Computed values

coherently strained Nb film on clean Ti-terminated TiN(111) by r²SCAN+rVV10 -> lower principal misfit strain (positive if stretched) (against its own bcc (110)) -9.3 %, higher principal misfit strain (positive if stretched) (against its own bcc (110)) 11.1 %, biaxial misfit strain (positive if stretched) (against fcc (111) at the same volume per atom) 1.8 %
epitaxial V film lattice-matched in plane to bare Ta-terminated θ-TaN(0001) by r²SCAN+rVV10 -> lower principal misfit strain (positive if stretched) (against its own bcc (110)) -1.5 %, higher principal misfit strain (positive if stretched) (against its own bcc (110)) 20.6 %, biaxial misfit strain (positive if stretched) (against fcc (111) at the same volume per atom) 10.5 %
Fe on Pd(111) in pseudomorphic registry by r²SCAN+rVV10 -> lower principal misfit strain (positive if stretched) (against its own bcc (110)) -3.6 %, higher principal misfit strain (positive if stretched) (against its own bcc (110)) 18.0 %, biaxial misfit strain (positive if stretched) (against fcc (111) at the same volume per atom) 8.2 %
pseudomorphic Ru on V(110) by r²SCAN+rVV10 -> lower principal misfit strain (positive if stretched) (against its own hcp (0001)) -9.9 %, higher principal misfit strain (positive if stretched) (against its own hcp (0001)) 10.3 %, biaxial misfit strain (positive if stretched) (against bcc (110) at the same volume per atom) -0.6 %
V on Re(0001) in pseudomorphic registry by r²SCAN+rVV10 -> lower principal misfit strain (positive if stretched) (against its own bcc (110)) -7.5 %, higher principal misfit strain (positive if stretched) (against its own bcc (110)) 13.3 %, biaxial misfit strain (positive if stretched) (against fcc (111) at the same volume per atom) 3.8 %
pseudomorphic Ta overlayer on single-layer WS2 by r²SCAN+rVV10 -> lower principal misfit strain (positive if stretched) (against its own bcc (110)) -3.8 %, higher principal misfit strain (positive if stretched) (against its own bcc (110)) 17.9 %, biaxial misfit strain (positive if stretched) (against fcc (111) at the same volume per atom) 8.0 %